Ge2ZrTiO6 [I4mm] by MACE-MPA-0 (machine-learned potential) -> formation energy per atom -2.33 eV per atom
Si₃CGe₂ [P3m1, no. 156], C_Ge⁰ center (site 1 of 2), 24-atom cell, from the pure elements by RPBE (remark: doubtful: it includes the strain energy of another functional's geometry) -> ΔEf -0.44 eV
zinc-blende InSb, (110) surface plane, 9.2 Å film by r²SCAN -> mean nearest-neighbor separation 2.826 Å, film thickness measured between the outermost atomic centers 7.580 Å, shortest interatomic distance 2.813 Å
InGaSeTe [Cm], sheet, 3 layers by rev-vdW-DF2 -> theoretical Eg^dir 0.889 eV
indium gallium aluminum nitride InGaAl₂N₄ [P4̄2m, no. 111], Sn_Ga center, under +1% of biaxial strain in the (001) plane, 1 in 4 by GGA-PBEsol -> unit cell dimension a 4.607 Å, unit cell dimension c 4.580 Å, average distance from the dopant site to its 4 nearest neighbors 2.105 Å, volumetric strain based on volume per atom 1.960 %
tantalum tungsten molybdenum nitride TaWMo₂N₄ [P3m1, no. 156], Mo_Ta⁰ center, 32-atom cell by GGA-PBEsol -> average nearest-neighbor outward relaxation at the defect site -0.010 Å, maximum atomic displacement in the host lattice 0.018 Å
Ni₄GeSi₃ [R3, no. 146], Pb_Ge center, 1 in 4 by GGA-PBE -> electronic density of states near the Fermi level (within about 0.4 eV) 0.410 states/eV per atom
lanthanum aluminum germanide LaAlGe [I4₁md, no. 109], (110) surface plane, 4.5 Å film by SevenNet-0 (machine-learned potential) -> surface energy per unit area 0.78 J/m²
TiTaCN [R3m, no. 160], (112̄0) surface plane, 7.7 Å film by GGA-PBEsol -> electronic density of states near the Fermi level (within about 0.2 eV) 0.421 states/eV per atom
4H-SiC [P6₃mc, no. 186], Oᵢ⁰ center, under -0.75% of biaxial strain in the (0001) plane, 32-atom cell by GGA-PBE -> maximum atomic displacement in the host lattice 0.466 Å
L12 AlFe₃, (111) surface plane, 10.4 Å film by r2SCAN+rVV10 -> work function 4.86 eV
gallium telluride GaTe, Te_Ga⁰ center in a sheet, 36-atom cell by GGA-PBEsol -> z_max − z_min of the atomic positions 5.825 Å, average nearest-neighbor outward relaxation at the defect site 0.262 Å, maximum atomic displacement in the host lattice 0.893 Å